Computed values

PBEsol gives ordered K₀.₇₅Na₀.₂₅H (space group Pm3̄m, No. 221) a bulk modulus K of 17 GPa.

PET-MAD-S 1.6 (machine-learned potential) gives ordered Ba₀.₅Sr₀.₂₅Ca₀.₂₅ (space group F4̄3m, No. 216) a bulk modulus K of 11 GPa.

HISS gives CaYAsS (space group R3m) a bulk modulus K of 67 GPa.

PET-OMat-S (machine-learned potential) gives TaNbGe4 (space group C2/m) a bulk modulus K of 132 GPa.

PBEsol predicts that CoGaTi₂ (space group P4/mmm, No. 123) has a bulk modulus K of 151 GPa.

PBEsol predicts that C₅Mo₃NTa₃ (space group P2, No. 3) has a bulk modulus K of 345 GPa.

MACE-MPA-0 (machine-learned potential) gives Al₅CoCu₂Rh₂ (space group Amm2, No. 38) a bulk modulus K of 169 GPa.

r²SCAN gives Au₄CaPd₂ (space group I4/mmm, No. 139) a bulk modulus K of 124 GPa.

r²SCAN predicts that Ag₂Al₂S₃Se (space group C2, No. 5) has a bulk modulus K of 67 GPa.

SevenNet-l3i5 (machine-learned potential) predicts that Co₃RuSi₄Zr₄ (space group P1̄, No. 2) has a bulk modulus K of 182 GPa.

PET-OMAD-S (machine-learned potential) gives Al₃PtSi₂Y₃ (space group P6̄2m, No. 189) a bulk modulus K of 97 GPa.

PET-OMAD-S (machine-learned potential) predicts that AsGaHf₄N₂ (space group P6̄m2, No. 187) has a bulk modulus K of 160 GPa.